First-principles data

1. AlBGa2N3P (Pm, #6): LAK orientationally averaged effective hole mass (harmonic average) 0.449 m₀
2. RbCrS2 (R3m): MS-PBEl orientationally averaged effective hole mass (harmonic average) 3.069 m₀, maximum local spin moment 3.056 μ_B